First-principles data

At the optB88-vdW level, Zr<sub>3</sub>In<sub>2</sub>Al in P4/mmm, no. 123 shows a N(E) within ~0.4 eV of E<sub>F</sub> of 0.705 states/eV per atom.
According to PBEsol, vanadium substituting for Nb (next to 2 Mo, 4 Nb and 8 Ti) in Ti<sub>5</sub>Nb<sub>5</sub>Mo<sub>2</sub> in C2/m, no. 12 (dopant: V, 20%) has a N(E) within ~0.4 eV of E<sub>F</sub> of 1.440 states/eV per atom.
According to WC, In substituting for Ir (InIr) in La<sub>2</sub>RuIr<sub>3</sub> in P6<sub>3</sub>/mmc, no. 194 (dopant: In, 16.7%) has a N(E) within ~0.4 eV of E<sub>F</sub> of 0.819 states/eV per atom.
According to r2SCAN, Ba<sub>8</sub>Ag<sub>2</sub>AsP in C2/m, no. 12 has a N(E) within ~0.4 eV of E<sub>F</sub> of 0.938 states/eV per atom and a mixing enthalpy with respect to P2/m Ba<sub>4</sub>AgP and P2/m Ba<sub>4</sub>AgAs of 0.203 meV atom⁻¹.
At the PBEsol level, Ta5NbMo6 in Immm shows a N(E) within ~0.4 eV of E<sub>F</sub> of 0.722 states/eV per atom.
At the HSE06 level, Sc substituting for Zr (ScZr) (8-fold site) in Zr<sub>5</sub>Ge<sub>4</sub> in P6<sub>3</sub>/mcm, no. 193 (substituted fraction x = 1/20) shows a N(E) within ~0.4 eV of E<sub>F</sub> of 0.435 states/eV per atom.
According to HSE06, Ag substituting for Al in B2 NiAl in Pm-3m (1 in 16) has a N(E) within ~0.4 eV of E<sub>F</sub> of 0.308 states/eV per atom.
At the HSE06 level, Au substituting for Rh (AuRh) (6-fold site) in Yb<sub>4</sub>Rh<sub>7</sub>Sb<sub>6</sub> in Im-3m, no. 229 (substituted fraction x = 1/14) shows a N(E) within ~0.4 eV of E<sub>F</sub> of 0.276 states/eV per atom.